{"compound": "Al₅Rh₆Sc", "space_group": "Cmmm", "method": "r²SCAN", "first-neighbor distance r(Rh–Al) [Å]": 2.57, "first-neighbor distance r(Sc–Rh) [Å]": 2.65}